DFT results

According to PBEsol, Ac3LuO6 (Cm) has an electron band mass of 0.34 m_e.